Simulation summary

According to harmonic transition-state theory on RPBE//rev-vdW-DF2, dissociation of adsorbed CHC into C2* and H* on Al-terminated θ-CuAl2(001) (remark: the surface itself rearranges) has a log10 of the forward rate constant in s⁻¹ at 200 °C of 4.5, a log10 of the forward rate constant in s⁻¹ at 300 °C of 6.0, a log10 of the forward rate constant in s⁻¹ at 400 °C of 7.1 and a log10 kb (s⁻¹ per site, unit coverages) at 300 °C of 8.9.

According to DFT (PBEsol), a single Sb adatom on monolayer h-BN (unreacted adsorbed state) (remark: the same calculation in r2SCAN+rVV10 missed its lab check) has an energy gain on adsorption of an isolated atom, E(slab) + E(free atom) − E(adatom/slab) of 0.05 eV.

According to detailed balance with unit sticking on rev-vdW-DF2, SiH3CH3 adsorbed on Si-terminated HfSi(210) (axes b < c < a) (remark: this method missed its lab check on binding energies) has a log10 k_des (s⁻¹) at 200 °C of 3.7, a log10 k_des (s⁻¹) at 300 °C of 5.9 and a log10 k_des (s⁻¹) at 400 °C of 7.5.

According to a collision-limit estimate on PBE0-D3(BJ), the gas-phase reaction VOI3 → VOI2 + I (remark: not checked against measurements) has an upper limit of log10 k∞ (k∞ in s⁻¹) at 200 °C of -2.8, an upper limit of log10 k∞ (k∞ in s⁻¹) at 300 °C of 0.7 and an upper limit of log10 k∞ (k∞ in s⁻¹) at 400 °C of 3.2.

According to B3LYP-D4/C-PCM, the first transition state in the aqueous cleavage of the Si-Ge bond of Si(OSiH3)3-GeH3 (a cluster model of SiGe under its native oxide) by HF (3 further explicit waters, etchant at 1 mol/L, associative path; at this point: Si-F forms and H transfer) has a Si(central)–Ge(leaving) bond length of 2.378 angstrom, a magnitude of the unstable-mode frequency of 107 cm⁻¹, a Si···F distance for the bond being formed of 2.070 angstrom and a ∠(forming bond, bond to LG) of 80 degrees.

According to B2GP-PLYP-D3(BJ)//ωB97X-D3(BJ), the gas-phase dissociative electron attachment e⁻ + PH2(OiPr) → PH2 + OiPr⁻ (remark: not checked against measurements) has a thermochemical threshold at 0 K of 1.61 eV.

According to optB88-vdW//rev-vdW-DF2, the reaction Co(Me-amd)* → Co(CH3NC(CH2)NCH3)* + H* on Si-terminated CoSi2(111) (Me-amd: N,N'-dimethylacetamidinate) (remark: the same calculation in rev-vdW-DF2 missed its lab check) has an activation energy from the adsorbed reactant of 1.74 eV.

At the LAK on r2SCAN geometries level, an O atom (bonded to 1 In and 2 Ga at 1.83 to 2.11 Å) in amorphous InGaZnO4 with a low mass density of 5.24 g cm⁻³ (sample 7, generated by quenching, no defect introduced) (remark: such values missed their lab check; a learned potential made the glass) shows a ¹⁷O quadrupole coupling C_Q (eQV_zz/h) of 4.42 MHz.

According to r2SCAN+rVV10, wurtzite AlN with Fe on 16.7% of the cation sites (stress-free, one quasi-random Al40Fe8N48 cell, single domain) (remark: not checked against measurements; an electronic state is unsure) has a piezoelectric constant e33 of 1.39 C/m², a piezoelectric constant e31 of -0.55 C/m², a piezoelectric constant e15 of -0.26 C/m² and an effective thin-film piezoelectric coefficient e31,f of -1.01 C/m².

At the ωB97X-D3(BJ) level, gaseous PCl2(NHtBu)⁻ (doublet, in loosely held pieces, anion of: (tert-butylamino)dichlorophosphine) shows a Hirshfeld charge on P of 0.11 e, a minimum Hirshfeld atomic charge q(Cl) of -0.69 e, a most positive chlorine Hirshfeld atomic charge of -0.22 e, an integrated spin density on the P atom (Hirshfeld partitioning) of 0.73, a least positive Hirshfeld spin population of any chlorine atom of 0.01 and a maximum Hirshfeld spin population ρs(Cl) of 0.10.

According to scalar-relativistic MP2, an isolated pair of neutral Ar and Sn atoms (lowest electronic state found, head-on collision, by centre-of-mass energy) (remark: not checked against measurements) has a r_min(E = 1000 eV) of 0.593 angstrom and a r_min(E = 3000 eV) of 0.3994 angstrom.

According to ωB97M-V//ωB97X-D3(BJ), the reaction PbH(g) → Pb(g) + H(g) (remark: not checked against measurements; an atom's spin-orbit lowering may be too small) has a bond dissociation energy at 0 K of 1.98 eV.

At the DFT (r2SCAN) level, a freestanding 1.79-nm-thick (100)-oriented thin film of cubic copper (space group Fm-3m) (10 monolayers) shows a relaxed d_1,2 (top layer = 1) of 1.745 angstrom, a relaxed d_2,3 (top layer = 1) of 1.800 angstrom and a relaxed d_3,4 (top layer = 1) of 1.797 angstrom.

At the optB88-vdW//rev-vdW-DF2 level, the reaction Al(N(CH3)2)Cl* → AlCl* + N(CH3)2* on Al/Ir-terminated IrAl(110) (remark: the same calculation in rev-vdW-DF2 missed its lab check) shows an activation energy from the adsorbed reactant of 0.91 eV.

According to CCSD(T)//ωB97X-D3(BJ), the gas-phase ion-pair formation e⁻ + Ga(OMe)2 → Ga(OMe)⁺ + OCH3⁻ + e⁻ (remark: not checked against measurements) has a thermochemical threshold at 0 K of 9.15 eV.

According to r2SCAN on r2SCAN+rVV10 geometries, a surface Ru atom (bonded to 9 Ru, and to N and Ta of the adsorbate; 0.2 Å above the adsorbate-free surface's top heavy atom) beside intact adsorbed Ta(NMe2)5 on uncovered (0001) face of ruthenium (coverage 0.99 × 10¹⁴ cm⁻²) (remark: at best metastable, as a reacted form is lower) has a ground-state QTAIM charge of Ru of -0.01 e and a Bader charge of Ru with the core hole (hole charge included) of -0.27 e.

At the hybrid DFT (HSE06) level, the Co interstitial (Co_i) in wurtzite beryllia (remark: a lower state may be missing; the guest may have taken a host atom's site; this method missed its lab check on levels) shows an E_ZPL (electron capture, initial charge +2) of 6.14 eV, a lattice relaxation energy for electron capture by the +2 charge state of 1.64 eV, a free-to-bound emission peak (radiative electron capture, initial q = +2) of 4.50 eV and a PL band width W(300 K) for electron capture by the +2 state of 0.90 eV.

At the r2SCAN+rVV10 level, acetone adsorbed on Si0.5Ge0.5(100)-(2×1), with one H on each dimer atom (coverage 0.82 per nm², intact) (remark: one random arrangement of the alloy; at best metastable, as a reacted form is lower in r2SCAN+rVV10) shows a shortest adsorbate-surface O(ads)···Ge(surf) contact (non-bonded) of 3.20 angstrom.

According to DFT (r2SCAN), an In atom (bonded to 4 O; to 5 O without the defect; 3.66 Å from the defect) at interstitial H (charge -1; as H on metal; nearest metals Ga at 1.6 Å, Zn at 1.9 Å, Ga at 2.5 Å, Zn at 3.2 Å and Zn at 3.5 Å) in amorphous InGaZnO_x (In/Ga/Zn molar ratio 1/3/6) (remark: not checked against measurements; a learned potential made the glass; usually not the lowest form at this charge; without the cell's charged background, about 0.2 eV higher per unit of positive charge; with the core hole its sign may differ) has an initial-state chemical shift of the In 1s binding energy from its mean in the defect-free film of 0.32 eV and an initial-state indium 1s core-electron binding energy minus that of the same atom without the defect of 0.03 eV.

At the ωB97M-V/SMD//B3LYP-D4 with no outer waters level, [Au(C2H8NO)(OH)(H2O)2]³⁺(aq) (square planar, singlet, ligand bound by 1 amine N, protonated at alcohol O ×2; ligand, in any protonation state: ethanolamine) (remark: a structure keeps a stray imaginary mode) shows an energy of the highest occupied molecular orbital of -12.260 eV, a lowest virtual orbital energy εL (possibly a diffuse state) of -2.308 eV, an implicit-solvent free energy of solvation of -1903.7 kJ mol⁻¹ and a μ (center-of-mass origin) of 4.56 D.

At the B3LYP-D4/C-PCM level, the intermediate in the aqueous oxidation of the Si-Sn bond of SiF3-SnH3 (a cluster model of SiGeSn) by peracetic acid (3 further explicit waters, etchant at 1 mol/L, multistep oxidation; at this point: adduct) shows a Si(central)–Sn(leaving) bond length of 2.610 angstrom, a new Si–O bond length of 1.798 angstrom and an angle subtended at the central atom by the added group and the leaving group of 83 degrees.

According to DFT (r2SCAN), an In atom (bonded to 5 O; to 6 O without the defect; 2.32 Å from the defect) at an O vacancy (charge +2; the missing O was bonded to 3 In and 1 Ga; nearest metals In at 2.2 Å, Ga at 2.3 Å, In at 2.3 Å, In at 2.8 Å and Ga at 3.1 Å) in amorphous In-Ga oxide (In:Ga = 3:1) (remark: such values missed their lab check, which had only other elements; a learned potential made the glass; the sign means little, as η is near 1) has a C_Q(¹¹⁵In) of 346 MHz and a η (EFG) of 0.95.

According to rev-vdW-DF2, the band of the Si-O stretch of OH bonded to Si (mixed with the motion of the slab's own bonds; the lower in wavenumber of 2 such; one mode per cell) at the reacting site before the step O-H* + SiHCl3 → O-SiHCl2* + HCl on a-SiO2 (4.1 OH/nm²) (computational cell 1.5 nm² in area) (remark: such values missed their lab check in r2SCAN+rVV10; one small patch, and a learned potential made the glass; less sure, as it couples to atoms that were held) has a harmonic frequency of 897 cm⁻¹.

At the rev-vdW-DF2//r2SCAN+rVV10 level, the etch step HF(g) → F (on 1 Ti) + H (on 1 O) (HF splitting its H-F bond, starting over Ti and O) on hydroxylated anatase TiO2(001) carrying 4.7 singly coordinated OH per nm² (periodic surface cell, 1.28 nm² in area) (remark: not checked against measurements; other bonds change too) shows a reaction energy of the same dissociation from separated reactants to the lowest-energy product found (bonding may differ from the equation) of -0.58 eV.